DFT results

* Cd2Sc2InGaO8 (space group C2/m), -3% biaxial strain in the (010) plane, other dimensions held: HSEsol calculated smallest direct gap 3.483 eV
* InSe, two-dimensional crystal, uniaxial strain of +1.6% in the sheet plane, transverse to the shortest primitive vector: HSE06@PBE calculated smallest direct gap 1.960 eV